Computed values

r2SCAN with HSE06 band edges run on YScO₃ (yttrium scandium oxide) [Pnma], interstitial O finished: unpaired electron number in the q = +2 state = 2
r2SCAN with HSE06 band edges run on hexagonal perovskite Ba₅Ta₄O₁₅, W atom occupying a Ta lattice site, 2c position, (x, y, z) = (0, 0, 0.31), growth chemical potentials minimizing the defect's E_form (remark: further charges may be stable) finished: formation energy E_f of the defect with charge +1 for a Fermi level at the top of the valence band = -3.49 eV, formation energy E_f of the defect with charge 0 for a Fermi level at the top of the valence band = 0.25 eV
r2SCAN shifted to the HSE06 gap run on CaBiF6 [R-3] finished: calculated absorption onset energy minus bandgap = 0.08 eV, direct-transition absorption onset at α = 10 × 10⁴ cm⁻¹ = 1.63 eV, α_dir(589 nm) = 0.00 per μm, ideal solar cell efficiency for a 0.5 μm thick absorber with direct absorption only = 4.3 %
r²SCAN run on Sc4Ir2PdZn [R-3m], 193Ir Mössbauer spectrum finished: Ir quadrupole splitting = 0.04 mm/s
r2SCAN with HSE06 band edges run on Tb₂Ti₂O₅S₂ [I4/mmm], Mg atom occupying a Tb lattice site (remark: further charges may be stable; 4f levels left out) finished: acceptor ionization energy (1−/0) = 0.18 eV
r2SCAN with HSE06 band edges run on m-ZrO₂, interstitial Fe atom, optimal growth conditions for forming the defect (remark: further charges may be stable) finished: energy of defect formation with the Fermi level at the gap centre = 1.50 eV
r²SCAN run on Ba2RuIr3O12 [Cm] finished: EFG asymmetry parameter η at the Ru site = 0.08
r2SCAN+rVV10 run on C2/m Ni3Sn4(100) on I41/a CaMoO4(101) finished: interface dipole Δ = 1.30 eV
r²SCAN run on Cs₃B₆H₁₂Se₄Br [P6₃mc], temp. 300 K finished: a-axis lattice thermal conductivity = 0.35 W/mK, b-axis lattice thermal conductivity = 0.35 W/mK, κL,c = 0.51 W/mK
r2SCAN+rVV10 run on ZnBi [P63/mmc] finished: DOS(EF) (with SOC) = 0.32 per eV per atom
r2SCAN+rVV10 run on LiTe₃ (lithium telluride) [P3̄c1] finished: formation energy relative to the convex hull = 0.0 meV atom⁻¹, cohesive energy (E_coh) = 2.73 eV/atom, D_calc = 5.56 g/cm³, DFT+SOC formation energy = -0.438 eV/atom [observed: density 5.53 g/cm³ (trigonal, X-ray density)]
r2SCAN+SOC run on LaYFe₁₀ intermetallic [Pmmm] finished: magnetocrystalline anisotropy energy per unit volume = 0.034 MJ/m³, E_MAE = 0.0040 meV per magnetic atom
r²SCAN run on SbTe₃O₈ [Ia3̄] finished: formation energy per atom = -1.09 eV/atom
r2SCAN+rVV10 run on BaAu2GeS4 [I222] finished: Au quadrupolar coupling constant CQ (absolute value) = 601 MHz, Au NQR frequency ν_NQR (highest line) = 301 MHz, electric field gradient (EFG) Vzz at germanium nuclei = -0.042 ×10²¹ V/m², EFG asymmetry parameter η at the Ge site = 0.49, Ge quadrupolar coupling constant CQ (absolute value) = 0.199 MHz, Ge NQR frequency ν_NQR (highest line) = 0.032 MHz
r²SCAN run on Ba₂AuZn₆Ga intermetallic [C2/m] finished: Au quadrupolar coupling constant CQ (absolute value) = 113 MHz, Au NQR frequency ν_NQR (highest line) = 62.5 MHz
HSE06+SOC run on 10H-SiC [P3m1], electrons finished: (PF/τ)_max (300 K) = 9.1 ×10¹⁰ W/(m K² s), (PF/τ)_max (600 K) = 26 ×10¹⁰ W/(m K² s), (PF/τ)_max (900 K) = 43 ×10¹⁰ W/(m K² s)
r2SCAN+rVV10 run on AuTa₂S₆ (gold tantalum sulfide) [C2/m], 197Au Mössbauer spectroscopy finished: Au quadrupole splitting = 1.59 mm/s, electric field gradient (EFG) Vzz at gold nuclei = 14.9 ×10²¹ V/m², EFG asymmetry parameter η at the Au site = 0.21
HSE run on CoP₂O₇ [P2₁] finished: calculated bandgap energy = 2.43 eV
GW (G0W0 from r2SCAN) run on Ag₂SnTeS₂ [Imm2] finished: calculated smallest direct band-gap energy Eg,dir = 1.06 eV, calculated band-gap energy (incl. SOC) = 1.07 eV, calculated minimum direct band gap with spin-orbit coupling = 1.07 eV
r2SCAN+rVV10 run on ML BiOBr contacted by VS₂ finished: change in E_vac after adding the 2D layer = -0.117 eV
r2SCAN+U on a learned potential's paths run on hexagonal perovskite BaNiO₃, O vacancy (Va_O) diffusion, ion charge: -2, path: the easiest finished: migration energy ΔEm = 1.41 eV
r2SCAN+U run on Mn₃O₄F₂ [P2₁/c] finished: calculated band gap of the insulating spin channel = 3.02 eV
r2SCAN+SOC run on CaMn2O4 [Pbcm] finished: mL(Mn) with spins along the a direction = -0.011 μB
r²SCAN run on Pb2SiS4 [P21/c] finished: electron polaron mass = 1.4 m0
r2SCAN+rVV10 with HSE06 band edges run on ordered Mg₀.₂₅Cd₀.₇₅Te [Amm2], interstitial Cd, optimal growth conditions for forming the defect (remark: further charges may be stable) finished: energy of defect formation with the Fermi level at the gap centre = 0.94 eV
r²SCAN run on TaRuRhIn intermetallic [F4̄3m] finished: Pugh's ductility index (B/G) = 4.62
r²SCAN run on MgCN₂ [P6₃/mmc], temp. 600 K finished: a-axis lattice thermal conductivity = 12 W/mK, b-axis lattice thermal conductivity = 12 W/mK, κL,c = 12 W/mK
r²SCAN run on Ti₄Mn₃Cu intermetallic [P4/mmm] finished: TC = 630 K, spin-wave bandwidth = 433 meV
r2SCAN+SOC run on Ca₂CrRuO₆ (calcium chromium ruthenium oxide) [C2/m] finished: m_orb(Ru) for M ∥ b = -0.014 μB, orbital magnetic moment of chromium with spins along [103] = -0.026 μB, orbital magnetic moment of ruthenium with spins along [103] = -0.011 μB
r2SCAN+SOC run on Sr₂Mg₂As₃ (strontium magnesium arsenide) [C2/m] (remark: The undoped crystal's own electrons and holes change the coefficient by 10 μV/K or more up to 10¹⁸ per cm³ at 600 K and up to 10¹⁹ at 900 K, and the second set's often at heavier doping and lower temperature too. Those values hang on the gap, and on giving electrons and holes the same relaxation time. r2SCAN usually makes a gap too narrow. HSE06 gives these bands a gap of 1.00 eV) finished: 300 K intrinsic carrier concentration = 3.9e+13 cm^-3
r²SCAN run on CrNi₅Pt₂ intermetallic [Pbam] finished: orbital-resolved DOS at EF for Cr 3d (eV⁻¹ per Cr atom) = 1.18, orbital-resolved DOS at EF for Ni 3d (eV⁻¹ per Ni atom) = 1.17, orbital-resolved DOS at EF for Pt 5d (eV⁻¹ per Pt atom) = 0.50
r2SCAN+SOC run on MnCoB₃ (manganese cobalt boride) [Cmcm] finished: orbital magnetic moment of cobalt with spins along [140] = 0.014 μB